{"compound": "Hg3Zn2S5", "space_group": "#119", "method": "MS-PBEl", "formation energy [eV per atom]": -0.33}
{"compound": "HfZrRuCo", "space_group": "F-43m", "method": "HSE", "formation energy [eV per atom]": -0.72}
{"compound": "Cd5S2Se2Te", "space_group": "#12", "method": "GGA-PBEsol", "formation energy [eV per atom]": -0.45}
{"compound": "MnOsCo6Ga4", "space_group": "#139", "method": "r²SCAN", "remark": "doubtful: it includes the strain energy of another functional's geometry", "formation energy [eV per atom]": -0.04}
{"compound": "Mg3NiO4", "space_group": "#65", "method": "r²SCAN+rVV10", "formation energy [eV per atom]": -2.58}
{"compound": "BaSr4O5", "space_group": "#12", "method": "mBEEF", "remark": "doubtful: it includes the strain energy of another functional's geometry", "formation energy [eV per atom]": -2.94}
{"compound": "ScNbO4", "space_group": "#141", "method": "r²SCAN", "formation energy [eV per atom]": -3.23}
{"compound": "TiRu3", "space_group": "#221", "method": "PBEsol+SOC", "formation energy [eV per atom]": -0.18}
{"compound": "HfZrSeO5", "space_group": "#6", "method": "r²SCAN+D3(BJ)", "formation energy [eV per atom]": -2.60}
{"compound": "MoTi2SnS8", "space_group": "#156", "method": "DFT-LDA", "remark": "doubtful: it includes the strain energy of another functional's geometry", "formation energy [eV per atom]": -1.00}
{"compound": "NaBiW2O8", "space_group": "#12", "method": "r²SCAN", "formation energy [eV per atom]": -2.17}
{"compound": "CdSc2Ni", "space_group": "#123", "method": "GGA-PBEsol", "formation energy [eV per atom]": -0.41}
{"compound": "Sc6PAs5", "space_group": "C2/m", "method": "r²SCAN", "formation energy [eV per atom]": -1.62}
{"compound": "AgAuAl", "space_group": "#38", "method": "GGA-PBEsol", "formation energy [eV per atom]": -0.25}
{"compound": "Cd2Mg5S7", "space_group": "R3m", "method": "GGA-PBEsol", "formation energy [eV per atom]": -1.19}
{"compound": "Na2Se5", "space_group": "C2/m", "method": "HSE", "formation energy [eV per atom]": -0.50}
{"compound": "Ga3Al2N2As3", "space_group": "#8", "method": "SevenNet-0 (machine-learned potential)", "formation energy [eV per atom]": -0.30}
{"compound": "KMn2H7", "space_group": "Cmmm", "method": "r²SCAN", "formation energy [eV per atom]": -0.08}
{"compound": "Pt5FeZn4", "space_group": "#123", "method": "MS0", "remark": "doubtful: it includes the strain energy of another functional's geometry", "formation energy [eV per atom]": -0.52}
{"compound": "Pt3TeSe5", "space_group": "#146", "method": "r²SCAN+D3(BJ)", "formation energy [eV per atom]": -0.43}
{"compound": "Mn2Co3Ga", "space_group": "P-3m1", "method": "r²SCAN", "remark": "doubtful: it includes the strain energy of another functional's geometry", "formation energy [eV per atom]": -0.19}
{"compound": "VWB4", "space_group": "#51", "method": "HSE", "formation energy [eV per atom]": -0.41}
{"compound": "Mn3Co", "space_group": "#194", "method": "rMS-RPBEl", "remark": "doubtful: it includes the strain energy of another functional's geometry", "formation energy [eV per atom]": 0.13}
{"compound": "HFeOSe", "space_group": "#6", "method": "GGA-PBEsol", "formation energy [eV per atom]": -0.59}
{"compound": "VSn2S3Te2Se", "space_group": "#8", "method": "r²SCAN+rVV10", "remark": "doubtful: it includes the strain energy of another functional's geometry", "formation energy [eV per atom]": -0.47}
{"compound": "AuLi2", "space_group": "Pnma", "method": "GGA-PBEsol", "formation energy [eV per atom]": -0.43}
{"compound": "MgZr2Pt4Zn", "space_group": "#166", "system": "R-3m ordering, 50% unlike pairs", "method": "GGA-PBEsol", "formation energy [eV per atom]": -0.84}
{"compound": "Ca2Ag", "space_group": "#189", "method": "GGA-PBEsol", "formation energy [eV per atom]": -0.22}
{"compound": "FePd3Pt5", "space_group": "#44", "system": "ferromagnetic", "method": "GGA-PBEsol", "formation energy [eV per atom]": -0.11}
{"compound": "Ta2VRu3", "space_group": "#194", "method": "GGA-PBEsol", "formation energy [eV per atom]": -0.22}
{"compound": "Hf4MoC2N3", "space_group": "I4mm", "method": "HSE", "remark": "doubtful: it includes the strain energy of another functional's geometry", "formation energy [eV per atom]": -1.24}
{"compound": "Cr4N", "space_group": "Pm-3m", "method": "MS-PBEl", "remark": "doubtful: a missing or small moment may come from starting with too little spin, or none", "formation energy [eV per atom]": 0.21}